DFT results

MgZnHf2O6 (No. 146), neutral V_{Hf} (site 1 of 2), 40 atoms per supercell, pure elements as reference by DFT (PBE) => ΔEf 16.38 eV
GeSc2Te4 (No. 119), neutral Ge_{Sc} (site 2 of 2), 35 atoms per supercell, pure elements as reference by MACE-MPA-0 (machine-learned potential) => ΔEf 3.05 eV
Bi5SbTe6 (P3m1), neutral Bi vacancy (site 2 of 5), 36-atom cell, from the pure elements by revPBE+D3(BJ) (remark: doubtful: it includes the strain energy of another functional's geometry) => ΔEf 2.17 eV
Pb2TeO5 (No. 15), neutral V_{O} (site 2 of 3), 32 atoms per supercell, pure elements as reference by LAK (remark: doubtful: it includes the strain energy of another functional's geometry) => ΔEf 2.47 eV
In2Ga5P7 (No. 44), neutral Ga_{P} (site 1 of 4), 28 atoms per supercell, pure elements as reference by r2SCAN+D3(BJ)-ATM (remark: doubtful: it includes the strain energy of another functional's geometry) => ΔEf 2.42 eV
Pb5SnS4Se2 (P-1), neutral S vacancy (next to 4 Pb and 2 Sn), 24-atom cell, from the pure elements by SCAN (remark: doubtful: it includes the strain energy of another functional's geometry) => ΔEf 2.04 eV
NbMoAl10 (No. 148), neutral V_{Mo}, 48 atoms per supercell, pure elements as reference by SCAN (remark: doubtful: it includes the strain energy of another functional's geometry) => ΔEf 3.10 eV
CuPt-ordered GaAlAs2 (R3m), neutral As-on-Ga antisite, 28-atom cell, from the pure elements by SevenNet-l3i5+D3(BJ) (machine-learned potential) => ΔEf 1.16 eV
In2Mn2O7 (Fd-3m), neutral Mn-on-In antisite, 44-atom cell, from the pure elements by DFT (PBE) (remark: doubtful: it includes the strain energy of another functional's geometry) => ΔEf -0.12 eV
ordered Ga0.5Al0.5P (No. 31), neutral Al_{i}, 32 atoms per supercell, pure elements as reference by PET-OMat-S (machine-learned potential) => ΔEf 3.30 eV
Ga3Al3PSb5 (No. 156), neutral V_{Al} (site 1 of 3), 36 atoms per supercell, pure elements as reference by PET-OMat-S (machine-learned potential) => ΔEf 2.80 eV
HfNbCN (R3m), neutral Hf vacancy, 28-atom cell, from the pure elements by DFT (r2SCAN) => ΔEf 3.83 eV
Ga2S2Te (No. 109), neutral V_{Te}, 40 atoms per supercell, pure elements as reference by DFT (r2SCAN) => ΔEf 2.44 eV
In2PSb (P-4m2), neutral P-on-In antisite (next to 4 P), 32-atom cell, from the pure elements by DFT (r2SCAN) (remark: doubtful: it includes the strain energy of another functional's geometry) => ΔEf 2.46 eV
ordered AlAs0.5Sb0.5 (No. 160), neutral H_{i}, 28 atoms per supercell, pure elements as reference by DFT (PBEsol) => ΔEf 1.18 eV
Hf4C3N (No. 221), neutral C_{N}, 32 atoms per supercell, pure elements as reference by DFT (PBE) => ΔEf 1.72 eV
InGa2Al2As5 (No. 8), neutral V_{As} (next to 1 Al and 3 In), 30 atoms per supercell, pure elements as reference by PET-OMat-S (machine-learned potential) => ΔEf 1.76 eV
TiNbCo4 (No. 216), neutral V_{Ti}, 24 atoms per supercell, pure elements as reference by SevenNet-l3i5 (machine-learned potential) => ΔEf 2.73 eV
hafnium nitride (No. 194), neutral V_{N}, supercell size: 36 atoms, chemical potential limit: Hf-rich by DFT (PBE) (remark: doubtful: it includes the strain energy of another functional's geometry) => ΔEf -0.08 eV
Cd2SeTe (P3m1), neutral Se vacancy, 36-atom cell, from the pure elements by PET-OMat-S (machine-learned potential) => ΔEf 2.48 eV
ScInAl2O6 (No. 146), neutral In_{Al} (site 2 of 2), 40 atoms per supercell, pure elements as reference by DFT (PBEsol) (remark: doubtful) => ΔEf 4.68 eV
B6N5P (No. 146), neutral P_{B} (site 1 of 4), 48 atoms per supercell, pure elements as reference by DFT (PBEsol) => ΔEf 6.51 eV
TaMo2ReS8 (Pmm2), neutral Mo interstitial, 24-atom cell, from the pure elements by PBE+D3(BJ) => ΔEf 2.15 eV
ordered Mg0.75Zn0.25O (No. 221), neutral V_{Zn}, 32 atoms per supercell, pure elements as reference by DFT (PBEsol) => ΔEf 3.89 eV
WMoSi4 (Cmme), neutral W vacancy, 36-atom cell, from the pure elements by PET-OMat-S (machine-learned potential) => ΔEf 3.46 eV
Ta3NbC4 (P4/mmm), neutral C vacancy (next to 6 Ta), 32-atom cell, from the pure elements by DFT (PBE) => ΔEf 0.71 eV
HgZnSSe (No. 160), neutral V_{Hg}, 28 atoms per supercell, pure elements as reference by DFT (PBE) (remark: doubtful: it includes the strain energy of another functional's geometry) => ΔEf 0.70 eV
Bi3SbTe6 (No. 1), neutral V_{Bi} (site 3 of 3), 30 atoms per supercell, pure elements as reference by PET-OMat-S (machine-learned potential) (remark: doubtful: it includes the strain energy of another functional's geometry) => ΔEf 1.78 eV
GeSi2N4 (No. 11), neutral N_{i}, 28 atoms per supercell, pure elements as reference by DFT (PBE) (remark: doubtful: it includes the strain energy of another functional's geometry) => ΔEf 5.05 eV
Zn4SnSiO8 (I-4), neutral Zn vacancy, 28-atom cell, from the pure elements by DFT (PBEsol) => ΔEf 6.22 eV
rock-salt RbF (Fm-3m), neutral F vacancy, 32-atom cell, Rb-rich by DFT (LDA) (remark: doubtful: it includes the strain energy of another functional's geometry) => ΔEf 0.42 eV
LiCaP (No. 157), neutral V_{P} (next to 3 Ca and 6 Li), 27 atoms per supercell, pure elements as reference by DFT (r2SCAN) => ΔEf 4.67 eV